[PBEsol] Al5AsTeSe3 (Imm2): S-wave velocity of the polycrystalline material = 2.497 km s⁻¹, Debye temperature ΘD from the average sound velocity = 305.6 K
[PET-OMat-S (machine-learned potential)] CaLaRh2Sn4 (P-1): S-wave velocity of the polycrystalline material = 1.877 km s⁻¹, Debye temperature ΘD from the average sound velocity = 218.7 K
[rigid-ion Morse (force field)] BaSr5Ti4O14 (Cmmm): S-wave velocity of the polycrystalline material = 3.563 km s⁻¹, Debye temperature ΘD from the average sound velocity = 499.3 K
[PBEsol] Zr5Fe4Rh (P4/mmm): S-wave velocity of the polycrystalline material = 2.542 km s⁻¹, Debye temperature ΘD from the average sound velocity = 340.1 K
[PET-MAD-S 1.6 (machine-learned potential)] Hg6Zn5CdSe4Te8 (Fmm2): S-wave velocity of the polycrystalline material = 1.598 km s⁻¹, Debye temperature ΘD from the average sound velocity = 171.2 K
[MACE-MPA-0 (machine-learned potential)] Lu8CNO6 (Fm-3m): S-wave velocity of the polycrystalline material = 2.487 km s⁻¹, Debye temperature ΘD from the average sound velocity = 349.6 K
[EAM (force field)] Ta14MoW (Cmmm): S-wave velocity of the polycrystalline material = 2.104 km s⁻¹, Debye temperature ΘD from the average sound velocity = 269.9 K
[SevenNet-l3i5+D3(BJ) (machine-learned potential)] Cd4OSe2S (Pc): S-wave velocity of the polycrystalline material = 1.492 km s⁻¹, Debye temperature ΘD from the average sound velocity = 173.8 K